| Crystal | Method | Closest Al(ads)–Cu(surf) contact [Å] | Shortest Al(adsorbate)–Al(surface) bond length [Å] | Closest Cl(ads)–Al(surf) contact [Å] | Adsorbate Al–C bond length [Å] | Adsorbate C–H bond length [Å] | Adsorbate Al–Cl bond length [Å] |
|---|---|---|---|---|---|---|---|
| Al(CH3)Cl2 adsorbed on Al/Cu-terminated η2-CuAl(001) (axes b < c < a) | rev-vdW-DF2 | 2.38 | 3.05 | 2.36 | 1.96 | 1.10 | 2.35 |